Calculated properties

compound, system, theory, remark, +2/+1 ionization level above the VBM of bixbyite In2O3 [eV], +1/-1 ionization level above the VBM of bixbyite In2O3 [eV], +1/-2 ionization level above the VBM of bixbyite In2O3 [eV]
an In vacancy with added H near the interface of amorphous Al2O3 on bixbyite In2O3(001), 3.7 Å into the bixbyite In2O3 from interface 1, HISS, one site in one model; the same calculation in HSE06 missed its lab check, 1.16, 1.92, 1.92